Calculated properties

Calculations on an N dangling bond (backed by two Si and one Ga) (charge +1; 1.4 Å into the amorphous Si3N4 from the interface at the Ga face (0001) of GaN; nearest its centre are N at 0.0 Å, N at 1.5 Å and Si at 1.9 Å) in a stack of Si3N4 on polar-face GaN with PBEsol on HSE06 geometries (remark: atoms' shifts narrowly missed their lab check; one small model of the interface) yield an initial-state shift in the 1s binding energy of one nitrogen atom caused by the defect centered 0.0 Å away of 2.28 eV, an initial-state shift in the 1s binding energy of one nitrogen atom caused by the defect centered 1.5 Å away of 3.47 eV, a defect-induced initial-state Si 2p binding-energy shift for one atom 1.9 Å from the defect center (lower-valued of 2 site types at that distance) of 0.43 eV, a defect-induced initial-state Si 2p binding-energy shift for one atom 1.9 Å from the defect center (higher-valued of 2 site types at that distance) of 0.58 eV, an initial-state shift in the 2p binding energy of one gallium atom caused by the defect centered 2.1 Å away of 0.57 eV and an initial-state shift in the 2p binding energy of one silicon atom caused by the defect centered 2.8 Å away of 0.85 eV.

With rev-vdW-DF2, we obtain for the dissociation of adsorbed N2H4 into 2 adsorbed NH2 on Ir(111) with 2.9 preadsorbed CH2CHCH2 per nm² (1.03 nm² cell) (remark: not checked against measurements) a surface reaction energy ΔE, each adsorbate in its own cell of -1.22 eV.

With DFT-HSE06, we obtain for a substitutional nickel impurity at the hafnium site in 1T-HfS2 (remark: a charge may not be stable; this method missed its lab check on levels) a ZPL energy for electron capture by the -1 charge state of 1.20 eV, a lattice relaxation energy for electron capture by the -1 charge state of 0.58 eV, a mean phonon energy Eph for capture of an electron by the -1 charge state of 30 meV, a lower limit on the Huang–Rhys factor for electron capture by a center of charge -1 of 19.5, a classical nonradiative multiphonon (NMP) barrier for electron capture in charge state -1 of 0.16 eV and a vertical emission energy for radiative electron capture by the -1 state of 0.62 eV.

Calculations on a strontium–vacancy defect pair (Sr_Hf–Va_O) in monoclinic HfO2 (P21/c, monoclinic) (charge -1, spin 1/2, on the O site with 3 Hf at a mean 2.08 Å, about C1 symmetry, nucleus: Hf with 7 O at 2.03 to 2.25 Å, 3.52 Å from the atom with the most spin) with r²SCAN on HSE06 geometries (remark: hardly checked against measurements for such a metal; the orbital term is left out, and may be large; the isotropic part lacks core polarization) yield an isotropic component of the ¹⁷⁷Hf hyperfine tensor of 15.8 MHz and a ¹⁷⁷Hf anisotropic hyperfine parameter b (A∥ = a + 2b) of 0.66 MHz.